{"compound": "FeBO₃", "space_group": "P6₃/mmc, No. 194", "method": "r2SCAN+U", "m_e* in the ab plane [m₀]": 8.0, "electron m* (∥ c) [m₀]": 36}
{"compound": "NaB(OH)₄", "space_group": "P2₁/c, No. 14", "method": "r2SCAN+rVV10", "electron effective mass along a direction 5° from [101] [m₀]": 0.54, "b-axis electron effective mass [m₀]": 0.55, "electron effective mass along a direction 8° from [101̄] [m₀]": 0.58}
{"compound": "ZnAu₂(SO₄)₄", "space_group": "Fdd2, No. 43", "method": "r2SCAN", "m_e* along a [m₀]": 4.7, "electron m* (∥ c) [m₀]": 17}
{"compound": "Rb2UI2Br4", "space_group": "C2/m", "method": "r2SCAN+U", "electron effective mass along a direction 3° from [101̄] [m₀]": 4.7, "b-axis electron effective mass [m₀]": 11, "electron effective mass m_e* at 22° from the (001) normal [m₀]": 13}
{"compound": "NaLi₂PS₄", "space_group": "I4̄2m, No. 121", "method": "r2SCAN", "m_e* in the ab plane [m₀]": 0.70, "electron m* (∥ c) [m₀]": 0.55}
{"compound": "CuIn₅Se₄S₄", "space_group": "P4̄2m, No. 111", "method": "r2SCAN+rVV10", "m_e* in the ab plane [m₀]": 0.15, "electron m* (∥ c) [m₀]": 0.16}
{"compound": "K₃Li₂PdF₉ (potassium lithium palladium fluoride)", "space_group": "P3̄m1, No. 164", "method": "r2SCAN", "m_e* in the ab plane [m₀]": 3.2, "electron m* (∥ c) [m₀]": 16}
{"compound": "PbInS2Cl", "space_group": "P21/m", "method": "r2SCAN+rVV10", "electron m* (∥ c) [m₀]": 0.25, "electron effective mass m* parallel to the reciprocal axis a* [m₀]": 0.68, "b-axis electron effective mass [m₀]": 0.84}
{"compound": "CaZn₂(AsO₄)₂·4H₂O", "space_group": "Pc, No. 7", "method": "r2SCAN", "b-axis electron effective mass [m₀]": 0.45, "electron m* (∥ c) [m₀]": 0.46, "electron effective mass m* parallel to the reciprocal axis a* [m₀]": 0.66}
{"compound": "K₂NaAgCl₄ (potassium sodium silver chloride)", "space_group": "Imma, No. 74", "method": "r2SCAN+rVV10", "b-axis electron effective mass [m₀]": 0.41, "electron m* (∥ c) [m₀]": 0.44, "m_e* along a [m₀]": 0.45}
{"compound": "Ca₁₀Al₆Si₁₃N₃₀", "space_group": "P1, No. 1", "method": "r2SCAN", "effective mass of electrons at an angle of 20° to the crystallographic b axis [m₀]": 0.89, "m_e* at 20° from a [m₀]": 1.4}
{"compound": "Ba₂In₂O₅ (barium indium oxide)", "space_group": "Pmm2, No. 25", "method": "r2SCAN", "m_e* along a [m₀]": 0.27, "b-axis electron effective mass [m₀]": 0.28, "electron m* (∥ c) [m₀]": 0.32}
{"compound": "C6H8ClN3O2", "space_group": "P21/c", "method": "r2SCAN+rVV10", "electron m* (∥ c) [m₀]": 20, "electron effective mass m* parallel to the reciprocal axis a* [m₀]": 23, "b-axis electron effective mass [m₀]": 26}
{"compound": "C₁₀H₇ClN₄O₇", "space_group": "P1̄, No. 2", "method": "r2SCAN+rVV10", "m_e* along a [m₀]": 8.7}
{"compound": "NaPaSe2S", "space_group": "Cmcm", "method": "r2SCAN+rVV10", "m_e* along a [m₀]": 4.1, "b-axis electron effective mass [m₀]": 24, "electron m* (∥ c) [m₀]": 31}
{"compound": "KAlTiO₄ (potassium aluminum titanium oxide)", "space_group": "P31c, No. 159", "method": "r2SCAN", "m_e* in the ab plane [m₀]": 1.2, "electron m* (∥ c) [m₀]": 0.76}